Ag₄SiSe₄ (Cm), Co_Ag center (site 2 of 3), site fraction 1/16 by PET-OMat-S (machine-learned potential) -> substitution energy 1.05 eV
V7Ge (Pm-3), Si substituting for Ge, 1 in 4 by r²SCAN+SOC (remark: doubtful: it includes the strain energy of another functional's geometry) -> substitution energy -0.40 eV
La₂Pt₂In (P4/mbm), Ga_In center, site fraction 1/6 by r²SCAN-L (remark: doubtful: it includes the strain energy of another functional's geometry) -> substitution energy 0.34 eV
TiNb₃B₄ (Pmm2), S_B center (site 4 of 4), site fraction 1/16 by PET-OMat-S (machine-learned potential) -> substitution energy 0.99 eV
YZr₃N₄ (Pm-3m), Sc_Zr center, site fraction 1/12 by BEEF-vdW (remark: doubtful) -> substitution energy -0.44 eV
Nb₂PdSi₂ (P4/mbm), Ti_Nb center, site fraction 1/12 by MACE-MPA-0 (machine-learned potential) -> substitution energy -0.38 eV
La7Pt2Te2 (Imm2), K substituting for La (3-fold site), 1 in 21 by MACE-MPA-0 (machine-learned potential) -> substitution energy 0.83 eV
In₅P₂AsSb₂ (F222), Ge_In center (next to 4 Sb), site fraction 1/15 by GGA-PBEsol -> substitution energy 0.78 eV
Sr₂AuGa₄Ge₃ (P-4m2), Hg_Au center, site fraction 1/4 by optPBE-vdW (remark: doubtful: it includes the strain energy of another functional's geometry) -> substitution energy 0.80 eV
Sc7AlN8 (P2/m), O substituting for N (site 3 of 4), 1 in 16 by r²SCAN -> substitution energy -3.11 eV
kesterite-type copper zinc tin sulphide, Na_Cu center (site 2 of 2), site fraction 1/8 by GGA-PBEsol -> substitution energy -0.81 eV
MgCo6Zn6 (C2/m), Au substituting for Co (site 1 of 2), 1 in 12 by SevenNet-l3i5 (machine-learned potential) -> substitution energy -0.06 eV
Ca₃GaO (Pm-3m), Hg_Ga center, site fraction 1/7 by r²SCAN+SOC (remark: doubtful: it includes the strain energy of another functional's geometry) -> substitution energy -0.34 eV
Zr₅TaGe₄ (P4/m), Sb_Ge center, site fraction 1/12 by PET-MAD-S 1.6 (machine-learned potential) -> substitution energy 0.70 eV
RuAl6 (Cmcm), Pb substituting for Al (site 3 of 3), 1 in 24 by GGA-PBEsol -> substitution energy 1.78 eV
Sr₂IrAuC (P4/mmm), B_C center, site fraction 1/6 by OFR2 (remark: doubtful: it includes the strain energy of another functional's geometry) -> substitution energy 0.73 eV